Task: estimate the r2SCAN result for Y2SnGe2 (Cmmm).
Answer: average QTAIM atomic volume of Y 17.1 Å³, average QTAIM atomic volume of Sn 35.0 Å³ and average QTAIM atomic volume of Ge 24.4 Å³

Q: What does r2SCAN give for MgCuRbF6 (Imma)?
A: The average QTAIM atomic volume of Rb is 29.2 Å³, the average QTAIM atomic volume of Cu is 6.9 Å³, the average QTAIM atomic volume of Mg is 4.4 Å³ and the average QTAIM atomic volume of F is 14.7 Å³.

Task: estimate the r²SCAN+rVV10 result for C18H28N4O8 (P-1).
Answer: average QTAIM atomic volume of C 8.0 Å³, average QTAIM atomic volume of H 5.5 Å³, average QTAIM atomic volume of O 17.0 Å³ and average QTAIM atomic volume of N 13.8 Å³

Task: estimate the r2SCAN result for Y2ScCBi (P4/mmm).
Answer: average QTAIM atomic volume of Y 16.9 Å³, average QTAIM atomic volume of Sc 13.3 Å³, average QTAIM atomic volume of C 19.6 Å³ and average QTAIM atomic volume of Bi 44.5 Å³

Task: estimate the r2SCAN result for Ho2C3O9 (I213).
Answer: average QTAIM atomic volume of Ho 13.0 Å³, average QTAIM atomic volume of C 3.3 Å³ and average QTAIM atomic volume of O 14.9 Å³

Q: What does r2SCAN give for TaTi2P2 (P4/mbm)?
A: The average QTAIM atomic volume of Ti is 9.8 Å³, the average QTAIM atomic volume of Ta is 17.3 Å³ and the average QTAIM atomic volume of P is 18.1 Å³.

Task: estimate the r2SCAN result for Sc2Ti2O7 (C2/m).
Answer: average QTAIM atomic volume of Sc 8.8 Å³, average QTAIM atomic volume of Ti 7.6 Å³ and average QTAIM atomic volume of O 15.9 Å³

Q: What does r2SCAN give for GaRh2SrGe (P4/nmm)?
A: The average QTAIM atomic volume of Sr is 17.3 Å³, the average QTAIM atomic volume of Rh is 21.5 Å³, the average QTAIM atomic volume of Ga is 15.8 Å³ and the average QTAIM atomic volume of Ge is 17.4 Å³.

Q: What does r2SCAN give for TiZr4Hf2 (C2/m)?
A: The average QTAIM atomic volume of Hf is 24.1 Å³, the average QTAIM atomic volume of Zr is 22.3 Å³ and the average QTAIM atomic volume of Ti is 18.5 Å³.

Q: What does r2SCAN give for tetragonal HgO?
A: The average QTAIM atomic volume of Hg is 17.4 Å³ and the average QTAIM atomic volume of O is 11.3 Å³.

Task: estimate the r2SCAN result for AlGa6Ag2 (R3).
Answer: average QTAIM atomic volume of Ag 20.2 Å³, average QTAIM atomic volume of Ga 18.1 Å³ and average QTAIM atomic volume of Al 13.2 Å³

Task: estimate the r2SCAN result for ZnCuS2 (R3m).
Answer: average QTAIM atomic volume of Cu 13.1 Å³, average QTAIM atomic volume of Zn 12.7 Å³ and average QTAIM atomic volume of S 23.9 Å³

Q: What does r2SCAN give for GaMg2 (Cmcm)?
A: The average QTAIM atomic volume of Mg is 8.4 Å³ and the average QTAIM atomic volume of Ga is 42.3 Å³.

Q: What does r²SCAN+rVV10 give for AuSCl5 (P21/c)?
A: The average QTAIM atomic volume of Au is 21.3 Å³, the average QTAIM atomic volume of S is 16.6 Å³ and the average QTAIM atomic volume of Cl is 28.8 Å³.

Task: estimate the r²SCAN+U result for RuFeBaO6 (P312).
Answer: average QTAIM atomic volume of Ba 25.5 Å³, average QTAIM atomic volume of Fe 7.5 Å³, average QTAIM atomic volume of Ru 9.2 Å³ and average QTAIM atomic volume of O 14.9 Å³

Q: What does r²SCAN+U give for NiBaF5 (P212121)?
A: The average QTAIM atomic volume of Ba is 22.7 Å³, the average QTAIM atomic volume of Ni is 7.1 Å³ and the average QTAIM atomic volume of F is 13.0 Å³.

Q: What does r2SCAN give for Ba3LiSbO6 (R-3c)?
A: The average QTAIM atomic volume of Li is 3.7 Å³, the average QTAIM atomic volume of Ba is 23.6 Å³, the average QTAIM atomic volume of Sb is 9.0 Å³ and the average QTAIM atomic volume of O is 15.6 Å³.

Q: What does r2SCAN give for Cr2Ni9Pd (P4/mmm)?
A: The average QTAIM atomic volume of Cr is 9.8 Å³, the average QTAIM atomic volume of Ni is 11.3 Å³ and the average QTAIM atomic volume of Pd is 14.5 Å³.

Q: What does r2SCAN give for PtBa2 (P42/mnm)?
A: The average QTAIM atomic volume of Ba is 41.3 Å³ and the average QTAIM atomic volume of Pt is 48.4 Å³.

Q: What does r2SCAN give for Rh6CaSiAs3 (P-6m2)?
A: The average QTAIM atomic volume of Ca is 12.3 Å³, the average QTAIM atomic volume of Rh is 16.1 Å³, the average QTAIM atomic volume of Si is 9.5 Å³ and the average QTAIM atomic volume of As is 16.2 Å³.

Task: estimate the r²SCAN+rVV10 result for vacancy-ordered double perovskite K2TiCl6 (Fm-3m).
Answer: average QTAIM atomic volume of K 21.2 Å³, average QTAIM atomic volume of Ti 8.1 Å³ and average QTAIM atomic volume of Cl 29.4 Å³

Q: What does r2SCAN give for VHoO4 (I41/amd)?
A: The average QTAIM atomic volume of Ho is 12.5 Å³, the average QTAIM atomic volume of V is 7.4 Å³ and the average QTAIM atomic volume of O is 14.7 Å³.

Task: estimate the r²SCAN+U+rVV10 result for VTiInBr6 (C2).
Answer: average QTAIM atomic volume of In 30.4 Å³, average QTAIM atomic volume of Ti 10.5 Å³, average QTAIM atomic volume of V 12.2 Å³ and average QTAIM atomic volume of Br 36.7 Å³

Task: estimate the r²SCAN+rVV10 result for AlHg2KSe4 (I222).
Answer: average QTAIM atomic volume of K 22.4 Å³, average QTAIM atomic volume of Hg 26.5 Å³, average QTAIM atomic volume of Al 6.2 Å³ and average QTAIM atomic volume of Se 36.4 Å³